Simulation summary

Q: What does DFT-PBEsol give for ordered In₀.₅Ga₀.₅P₀.₅As₀.₅ (P3m1, trigonal) (remark: without LO-TO splitting)?
A: The ω_max(Γ) is 337 1/cm.

Task: estimate the DFT (LDA) result for W2O2I7Br (P1) (remark: doubtful: it includes the strain energy of another functional's geometry).
Answer: ΔE_mix vs. I4 WOBr₄ and I4 WOI₄ 0.721 meV atom⁻¹

Q: What does GAM give for shandite-type In₂Ni₃Se₂ (at 8 GPa)?
A: The theoretical bandgap is 0.00 eV.

Task: estimate the DFT (LDA) result for AlAgCd₂Te₄ (I4̄2m, tetragonal).
Answer: electron band mass 0.08 m_0

Q: What does DFT-PBEsol give for NbRb₃SeTe₃ (R3m, rhombohedral) (+1.2% (0001) biaxial strain) (remark: without LO-TO splitting)?
A: The ω_max(Γ) is 316 1/cm.

Q: What does DFT-PBEsol give for PtSc₃O (Pm3̄m, cubic)?
A: The volume is 15.7 Å³/atom.

Task: estimate the HSE06+D3(BJ) result for ordered Ti₀.₅Hf₀.₅S₂ (P6̄m2, hexagonal).
Answer: volume 19.8 Å³/atom

Task: estimate the DFT-HSE06 result for zinc(II) oxide (P3m1, trigonal) (+2.4% equibiaxial strain in (0001), other strain components zero).
Answer: theoretical bandgap 2.31 eV
In the lab, unstrained ZnO (P63mc) shows a band gap of 3.2 eV (300 K).

Task: estimate the r2SCAN-L result for CoNi₃Nb₂ (R3̄m, rhombohedral).
Answer: volume 12.8 Å³/atom

Q: What does DFT-r2SCAN give for Nb₄B₂SnSe (P6̄m2, hexagonal) (remark: without LO-TO splitting)?
A: The ω_max(Γ) is 638 1/cm.

Task: estimate the DFT-r2SCAN result for ordered Mg₀.₅Zn₀.₅Ti (P4mm, tetragonal) (at the lattice parameters of MgSc₂Zn).
Answer: ⟨d_NN⟩ 2.913 Å and average Ti-site bond length (first coordination sphere) 3.117 Å

Task: estimate the DFT-r2SCAN result for La₃Sb₂S (P3̄m1, trigonal).
Answer: volume 31.9 Å³/atom

Task: estimate the MACE-MPA-0 (machine-learned potential) result for SnCdNa₂Se₄ (I4̄, tetragonal) (remark: without LO-TO splitting).
Answer: ω_max(Γ) 208 1/cm

Q: What does GAM give for CaY3Pt4Mg2 (C2)?
A: The DOS within ~0.2 eV of E_F is 0.644 states/eV per atom.

Q: What does PBEsol+SOC give for Mg2CoPtCu4 (I4/mmm) (remark: not the ground state)?
A: The net magnetization is 0.12 Bohr magnetons per atom.

Task: estimate the AM05 result for BiMgRbBr₆ (P312, trigonal) (remark: doubtful: it relaxed to a cell whose proportions differ from the given one's by over 8%).
Answer: volume 36.2 Å³/atom

Q: What does HISS give for Sn5SSe2Te2 (R3m) (remark: doubtful: this method may have relaxed the cell to another structure than the given one)?
A: The theoretical minimum direct band gap is 0.496 eV.

Q: What does DFT-PBEsol give for AlGaMgSeSTe₂ (P1, triclinic) (+1% (010) biaxial strain)?
A: The theoretical minimum direct band gap is 1.891 eV.

Task: estimate the SevenNet-l3i5 (machine-learned potential) result for Sc₂CuO (R3m, rhombohedral) (remark: doubtful: it relaxed to a cell whose proportions differ from the given one's by over 8%).
Answer: lowest q = 0 optical phonon frequency ν_opt (minus sign if imaginary) 129.7 1/cm

Task: estimate the DFT-r2SCAN result for CdCs₂GeS₄ (I4̄, tetragonal).
Answer: ρ_calc 3.903 g/cc, ⟨d_NN⟩ 2.595 Å, length of lattice vector a 7.513 Å, unit-cell parameter c 8.728 Å and average Cs-site bond length (first coordination sphere) 3.603 Å

Q: What does N12 give for Hf2N2S (P-3m1) (+2.25% uniaxial strain along [0001], other dimensions held)?
A: The strain-induced change in total energy is 5.431 meV atom⁻¹ and the axial stress under uniaxial loading (tensile positive) is 6.039 GPa.

Task: estimate the DFT-PBEsol result for V₂CPb (P6₃/mmc, hexagonal).
Answer: DOS within ~0.2 eV of E_F 0.628 states/eV per atom, shear modulus (VRH average) 72.60 GPa, modulus of elasticity (Hill average) 185.8 GPa, elastic stiffness constant C11 257.8 GPa, elastic stiffness constant C12 113.2 GPa and elastic stiffness constant C13 76.41 GPa

Q: What does WC give for W₂BiLiO₈ (I4̄, tetragonal)?
A: The volume is 12.8 Å³/atom.

Q: What does DFT-PBEsol give for Al₃Rh₂Mo (P4/mmm, tetragonal)?
A: The DOS within ~0.2 eV of E_F is 0.705 states/eV per atom, the shear modulus (VRH average) is 68.57 GPa, the modulus of elasticity (Hill average) is 184.6 GPa, the elastic stiffness constant C11 is 251.8 GPa, the elastic stiffness constant C12 is 209.0 GPa and the elastic stiffness constant C13 is 156.1 GPa.

Task: estimate the DFT-HSE06 result for AgAcPH (P4/nmm).
Answer: theoretical minimum direct band gap 0.606 eV

Task: estimate the DFT-HSE06 result for AgLiF₂ (R3̄m, rhombohedral).
Answer: ΔH_f -2.04 eV atom⁻¹

Q: What does DFT-r2SCAN give for AgPd₂V (P4/mmm, tetragonal)?
A: The DOS within ~0.2 eV of E_F is 0.899 states/eV per atom and the average v_F is 3.488 10⁵ m/s.

Q: What does DFT-HSE06 give for Ba4AsBrCl4 (Cm)?
A: The ρ_calc is 3.736 g/cc, the ⟨d_NN⟩ is 3.149 Å, the length of lattice vector a is 19.65 Å, the unit cell dimension b is 4.814 Å, the unit-cell parameter c is 8.694 Å and the β angle of the conventional unit cell is 113.9 deg.

Task: estimate the DFT-PBEsol result for Cs2Li2SeTe (P4mm).
Answer: static k value 9.4

Task: estimate the DFT-PBEsol result for GaIn₅P₆ (P4̄m2, tetragonal) (remark: without LO-TO splitting).
Answer: ω_max(Γ) 341 1/cm

Q: What does DFT-PBEsol give for lanthanum fluoride selenide (P6̄m2, hexagonal)?
A: The volume is 20.7 Å³/atom.

Task: estimate the DFT-r2SCAN result for RuLiBr₆ (R3̄, rhombohedral) (remark: not the ground state).
Answer: lowest q = 0 optical phonon frequency ν_opt (minus sign if imaginary) 58.44 1/cm